Computed values

AlBiSe, 2D sheet | r2SCAN+D3(BJ) | ionization energy 4.55 eV
Ga4N3P (space group Pm), O substituting for N (site 3 of 3), 1 in 12 | vdW-DF2 | calculated occupied-unoccupied gap 0.000 eV
Rb<sub>2</sub>CoI<sub>4</sub> (space group P2<sub>1</sub>/m, no. 11), neutral Rb monovacancy (V<sub>Rb</sub>) (11-fold site), 28-atom supercell, elemental reference states | PET-OMat-S (machine-learned potential) | E<sub>form</sub> 3.10 eV
Ca<sub>2</sub>Ni<sub>3</sub>GaGe<sub>4</sub> (space group P-4m2, no. 115), neutral Ni on the Ge site (Ni<sub>Ge</sub>) (site 2 of 3), 30-site supercell | PBEsol | density of states within about 0.4 eV of the Fermi energy 0.499 states/eV per atom
B-type Lu<sub>2</sub>O<sub>3</sub>, (100) surface, 4.5 Å thick film | r2SCAN | surface energy 1.48 J m⁻²
Zr<sub>2</sub>TiSe<sub>6</sub> (space group P-3m1, no. 164), neutral Se monovacancy (V<sub>Se</sub>) (site 3 of 3), 36-atom supercell, elemental reference states | HSE06+D3(BJ) (remark: doubtful: it includes the strain energy of another functional's geometry) | E<sub>form</sub> 4.23 eV
La2Rh4ZnGa3 (space group P-4m2), Al substituting for Zn, 1 in 4 | PET-OMat-S (machine-learned potential) | ΔE<sub>sub</sub> -0.76 eV
KNa<sub>2</sub>H<sub>3</sub>Cl<sub>6</sub> (space group C2/m, no. 12) | TM | calculated energy band gap 5.35 eV
Mn<sub>2</sub>HfZr<sub>2</sub>S<sub>8</sub> (space group C2/m, no. 12) | PET-OMat-S (machine-learned potential) | G<sub>Hill</sub> 23.31 GPa | VRH Young's modulus 61.15 GPa | maximum phonon frequency at Γ (simulation cell) 351.3 cm^-1 | formation energy referenced to the C2/m phases of Mn<sub>2</sub>Zr<sub>3</sub>S<sub>8</sub> and Mn<sub>2</sub>Hf<sub>3</sub>S<sub>8</sub> -1.264 meV per atom | Poisson's ratio (Voigt–Reuss–Hill average) 0.311 | polycrystalline longitudinal sound velocity 4.457 km s⁻¹
GaSn2Bi (space group I-42d), (110) surface, 4.5 Å film | mBEEF (remark: doubtful: it includes the strain energy of another functional's geometry) | surface energy 0.43 J m⁻²
PtAgBi<sub>6</sub> (space group R-3, no. 148), (11-20) surface, 3.5 Å thick film | PBEsol | density of states within about 0.2 eV of the Fermi energy 0.448 states/eV per atom
Cs<sub>2</sub>CaI<sub>4</sub> (space group I4/mmm, no. 139), (100) surface, 9.1 Å thick film | HISS | ionization energy 6.24 eV
MnCo<sub>8</sub> (space group I4/mmm, no. 139), (001) surface, 3.5 Å thick film | HSE06 (remark: doubtful: the cells may be in different spin or electronic states, so their differences needn't come from the stated change) | magnetic moment per atom 2.22 μB/atom
Hf3Au2CuAl3 (space group P-62m) | PET-MAD-S 1.6 (machine-learned potential) | enthalpy of formation -0.54 eV atom⁻¹
Fe<sub>2</sub>GeSi (space group P4/mmm, no. 123) | r2SCAN | bulk elastic modulus 233 GPa
In2AlNAs2 (space group P3m1), (11-20) surface, 3.9 Å film | r2SCAN | ⟨d<sub>NN</sub>⟩ 2.234 Å | film thickness t from the outermost nuclear positions 3.064 Å | shortest interatomic distance 2.063 Å
HfCoNiIn (space group F-43m, no. 216), (110) surface, 8.7 Å thick film | AM05 | density of states within about 0.2 eV of the Fermi energy 0.811 states/eV per atom | highest spin magnetic moment among all atomic sites 0.001 Bohr magnetons
Ag<sub>5</sub>Cu (space group Cm, no. 8), (010) surface, 8.5 Å thick film | HSE06 (remark: doubtful: it includes the strain energy of another functional's geometry) | surface energy 0.95 J m⁻²
Ba2GaAl4Si3 (space group P-4m2), neutral Ga-on-Al antisite (site 2 of 3), 30-atom cell | r2SCAN | mean outward displacement of first-shell atoms from the defect site 0.026 Å | maximum host-atom displacement 0.031 Å
A15 Nb<sub>3</sub>Ge, Li dopant on a Nb site (Li<sub>Nb</sub>), on 1 of 24 sublattice sites | PBEsol | density of states within about 0.4 eV of the Fermi energy 0.937 states/eV per atom
AgCuGeSe<sub>3</sub> (space group Cc, no. 9), (010) surface, 12.1 Å thick film | HSE06 | electron affinity (EA) 4.61 eV
In4Ga2AsSb5 (space group P3m1), neutral Ga-on-Sb antisite (site 4 of 5), 36-atom cell, from the pure elements | r2SCAN (remark: doubtful) | E<sub>form</sub> 1.25 eV
LaRhP (space group P63/mmc) | LDA | density of states within about 0.4 eV of the Fermi energy 0.788 states/eV per atom
Sr<sub>2</sub>HfSnO<sub>6</sub> (space group P2<sub>1</sub>/c, no. 14), neutral Sr monovacancy (V<sub>Sr</sub>), 40-atom supercell, elemental reference states | LDA (remark: doubtful: it includes the strain energy of another functional's geometry) | E<sub>form</sub> 10.04 eV